Calculated properties

LuNiC2 [Cm], (110) surface, no spin by r²SCAN → surface energy 1.62 J/m2
sodium gallium telluride (NaGaTe₂) [Cmc2₁] by r²SCAN → electronic permittivity 6.45, lowest optical vibration at Γ 28 cm⁻¹, highest vibration at Γ, with the longitudinal shift 244 cm⁻¹, mean frequency of the polar vibrations 148 cm⁻¹
rhodium zinc silicide (Rh₈Zn₃Si₅) [Pm] by r²SCAN → net moment 0.00 μB/atom
BaSm2PdO5 [P4/mbm] by r²SCAN → lattice thermal conductivity along a at 300 K by the Boltzmann equation in r2SCAN 3.04 W/(m K), lattice thermal conductivity along b at 300 K by the Boltzmann equation in r2SCAN 3.04 W/(m K), lattice thermal conductivity along c at 300 K by the Boltzmann equation in r2SCAN 3.65 W/(m K), free path beyond which half of the heat is carried at 300 K by the Boltzmann equation in r2SCAN 12.1 nm, mean lattice thermal conductivity with one isotope of each element at 300 K by the Boltzmann equation in r2SCAN 3.28 W/(m K), share of the heat-carrying phonons' scattering that is by four-phonon collisions at 300 K by the Boltzmann equation in r2SCAN 9.0 %
Ra₂SiO₄ [Pnma], temperature: 300 by HSE → lattice thermal conductivity in its best direction at 300 K by the Boltzmann equation in HSE06 0.98 W/(m K), mean lattice thermal conductivity with one isotope of each element at 300 K by the Boltzmann equation in HSE06 0.86 W/(m K), share of the heat-carrying phonons' scattering that is by four-phonon collisions at 300 K by the Boltzmann equation in HSE06 20.3 %, free path beyond which half of the heat is carried at 300 K by the Boltzmann equation in HSE06 8.3 nm, lattice thermal conductivity along a at 300 K by the Boltzmann equation in HSE06 0.98 W/(m K), lattice thermal conductivity along b at 300 K by the Boltzmann equation in HSE06 0.89 W/(m K)
gallium rhodium oxide (Ga₃Rh₅O₁₂) [R3] by r²SCAN → energy of formation -1.31 eV/atom
iron ruthenium silicide (Fe₇Ru₂Si₉) [P3̄m1], spin-orbit: if heavy by linear response in r²SCAN → electron-phonon coupling λ in r2SCAN, with any correction for spin-orbit coupling 0.10
V₆Cd₃HgAg₂Sr₄O₂₄ [C2/c], (100) surface by r²SCAN (remark: may be polar) → surface energy 0.80 J/m2
Ca₇O₆S [R3̄] by r²SCAN → energy of formation -3.02 eV/atom
barium tin sulfide (BaSn₇S₈) [Cm] by HSE → calculated band gap 1.33 eV
BeSiO₃ [Cc] by r²SCAN → energy of formation -2.92 eV/atom
LiBe2AlS4 [Pc] by r²SCAN → electronic permittivity by r2SCAN 4.52
iron arsenide (Fe₃As) [Cmcm] by r²SCAN → volume 13.0 Å³/atom
Cs₂LiBi intermetallic [P6₃/mmc], temperature: 300 by derived from AMSET without the carriers' screening of phonons (r²SCAN's bands fitted to HSE06's, with spin-orbit coupling), and from the phonons' Boltzmann equation (r²SCAN+rVV10) → peak figure of merit with holes at 600 K for the lattice scaled from 300 K 0.49
Os₄Tc₄CN [R3̄m] by r²SCAN → volume 12.3 Å³/atom
strontium lanthanum oxide (Sr₃LaO₄) [P4/mmm] by r²SCAN, for the best-conducting or the mean polarisation → photon energy at which transitions between bands give an ε2 of 1 for the best-conducting or the mean polarisation 2.39 eV, energy of the lowest plasmon for the best-conducting or the mean polarisation 1.80 eV
magnesium aluminum oxide (Mg₄Al₃O) [R3̄m] by r²SCAN → net moment 0.00 μB/atom
HfBi [P4/nmm] by r²SCAN → phonon-limited resistivity at 300 K along the best direction 22.67 μΩ cm, ratio of the highest to the lowest resistivity by direction 3.28, phonon-limited resistivity at 77 K by Ziman's formula in r2SCAN 6.38 μΩ cm, rise of the phonon-limited resistivity with temperature at 300 K in r2SCAN 0.342 % per K, Drude lifetime of the electrons at 300 K in r2SCAN 9.1 fs, plasma energy in r2SCAN 4.27 eV
Mg₇MnO₁₄As₂ [P3] by r²SCAN+U+rVV10 → energy of formation -2.44 eV/atom
Fe13Ga3 [Amm2] by r²SCAN → calculated band gap 0.00 eV
Cd₂CuTlSb₂S₆ [I4̄2m] by r²SCAN → bulk modulus 29 GPa
NaTaWSi4O14 [Pc] by HSE → calculated band gap 4.36 eV
InAsS₃ [Pnma], carriers: electrons by HSE → electron mass in HSE06, in the lightest direction 0.17 mₑ, electron mass in HSE06, in the heaviest direction 1.79 mₑ, assured density-of-states mass of the electrons in HSE06 1.15 mₑ, complexity factor of the electrons in HSE06 4.4, assured complexity factor of the electrons in HSE06 4.4, least vertical distance from the electrons' band to the next, near its edge, in HSE06 0.05 eV
potassium thorium chloride (K₂ThCl₆) [P6̄2m] by GGA-PBEsol → calculated band gap 3.50 eV